CaB2C2 (space group I4/mcm, tetragonal), temperature: 300
functional: Boltzmann equation in PET-MAD, on a structure that the potential relaxed and DFT didn't
off-diagonal share of the lattice thermal conductivity at 300 K in an MLIP-based BTE calculation: 1.65 %
4ph share of the total scattering rate of heat-carrying phonons at 300 K (phonon BTE with an ML potential): 8.1 %
cutoff MFP giving half of the total lattice thermal conductivity at 300 K by the BTE with a machine-learned force field: 22.9 nm
lattice contribution to the a-axis thermal conductivity at 300 K (MLFF + BTE): 37.34 W/m·K
BTE-calculated LTC along the b axis at 300 K using a machine-learning force field (MLFF): 37.34 W/m·K
c-axis lattice thermal conductivity at 300 K from the Boltzmann transport equation with a machine-learned potential: 14.62 W/m·K

HfSi2O6 (space group C2/c, monoclinic), temperature: 300
functional: Boltzmann equation in PET-MAD, on a structure that the potential relaxed and DFT didn't
off-diagonal share of the lattice thermal conductivity at 300 K in an MLIP-based BTE calculation: 3.00 %
4ph share of the total scattering rate of heat-carrying phonons at 300 K (phonon BTE with an ML potential): 12.0 %
cutoff MFP giving half of the total lattice thermal conductivity at 300 K by the BTE with a machine-learned force field: 35.9 nm
lattice contribution to the a-axis thermal conductivity at 300 K (MLFF + BTE): 7.36 W/m·K
BTE-calculated LTC along the b axis at 300 K using a machine-learning force field (MLFF): 7.80 W/m·K
c-axis lattice thermal conductivity at 300 K from the Boltzmann transport equation with a machine-learned potential: 12.44 W/m·K

MoSi2-type OsAl2, temperature: 300
functional: Boltzmann equation in PET-MAD, on a structure that the potential relaxed and DFT didn't
off-diagonal share of the lattice thermal conductivity at 300 K in an MLIP-based BTE calculation: 0.00 %
4ph share of the total scattering rate of heat-carrying phonons at 300 K (phonon BTE with an ML potential): 4.0 %
cutoff MFP giving half of the total lattice thermal conductivity at 300 K by the BTE with a machine-learned force field: 66.5 nm
lattice contribution to the a-axis thermal conductivity at 300 K (MLFF + BTE): 24.20 W/m·K
BTE-calculated LTC along the b axis at 300 K using a machine-learning force field (MLFF): 24.20 W/m·K
c-axis lattice thermal conductivity at 300 K from the Boltzmann transport equation with a machine-learned potential: 19.80 W/m·K

Be3N2 (space group P63/mmc, hexagonal), temperature: 300
functional: Boltzmann equation in PET-OMat, on a structure that the potential relaxed and DFT didn't
off-diagonal share of the lattice thermal conductivity at 300 K in an MLIP-based BTE calculation: 4.00 %
4ph share of the total scattering rate of heat-carrying phonons at 300 K (phonon BTE with an ML potential): 5.0 %
cutoff MFP giving half of the total lattice thermal conductivity at 300 K by the BTE with a machine-learned force field: 14.4 nm
lattice contribution to the a-axis thermal conductivity at 300 K (MLFF + BTE): 21.32 W/m·K
BTE-calculated LTC along the b axis at 300 K using a machine-learning force field (MLFF): 21.32 W/m·K
c-axis lattice thermal conductivity at 300 K from the Boltzmann transport equation with a machine-learned potential: 21.37 W/m·K